DFT results

[PET-OMat-S (machine-learned potential)] orthorhombic TaW₄Mo₃ in Cmmm, #65: incompressibility = 264 GPa
[optB86b-vdW] PbSiCSn in R3m: density of states within about 0.2 eV of the Fermi energy = 0.354 states/eV per atom, Fermi velocity averaged over the Fermi surface = 8.155 10⁵ m/s
[GGA-PBE] CoP4 in Immm, at 3 GPa: density of states within about 0.2 eV of the Fermi energy = 0.482 states/eV per atom
[DFT-LDA] InGa5Al2Se8 in P3m1: calculated lowest direct bandgap = 0.712 eV
[DFT-LDA] monoclinic TiPtSe₄ in P2/m, #10 (remark: doubtful: it includes the strain energy of another functional's geometry): ΔEf = -0.65 eV/atom
[rVV10] hexagonal MnTaSe₂Te₂ in P6̄m2, #187 (remark: not the ground state): density of states within about 0.2 eV of the Fermi energy = 0.704 states/eV per atom, spin polarisation near the Fermi level = -16.54 %, maximum local spin moment = 2.806 Bohr magnetons
[LDA (VWN)] orthorhombic PtSi in Pnma: density of states within about 0.2 eV of the Fermi energy = 0.224 states/eV per atom
[GGA-PBEsol] orthorhombic PtCu₄ in Immm, #71, +1.6% biaxial strain in the (001) plane: longest Pt bond length in the first coordination shell = 2.707 Å, perpendicular strain ε⊥ along the (001) normal = -1.455 %
[GGA-PBEsol] monoclinic CdZnW₂O₈ in P2, #3, +3% biaxial strain in the (100) plane (remark: doubtful): directional harmonic mean hole mass ⟨1/mh*⟩⁻¹ = 1.143 m_e, E_strained − E_unstrained = 12.68 meV atom⁻¹
[r²SCAN] rhombohedral HfZrO₄ in R3̄m, #166: CBM effective mass = 0.98 m_e
[DFT-LDA] beta-MnB, at 4.5 GPa: density of states within about 0.2 eV of the Fermi energy = 0.811 states/eV per atom, spin polarisation near the Fermi level = 28.66 %, maximum local spin moment = 1.532 Bohr magnetons
[vdW-DF-C09] orthorhombic WMoO₅ in Amm2, #38: density of states within about 0.2 eV of the Fermi energy = 0.290 states/eV per atom
[GGA-PBE] CoPdSi2 in P21: average of the 13 shortest interatomic distances from the Pd site = 2.680 Å
[MACE-MPA-0 (machine-learned potential)] W4GeSi7 in Amm2, at 4 GPa: cell volume per atom = 13.5 Å3/atom
[SevenNet-l3i5 (machine-learned potential)] WSe₂, two-dimensional structure, +0.5% biaxial strain in its plane: lowest zone-center optical phonon frequency (negative if imaginary) = 127.8 cm^-1
[GGA-PBE] tetragonal Sc₂O₂Se in I4/mmm, #139: lowest zone-center optical phonon frequency (negative if imaginary) = -29.37 cm^-1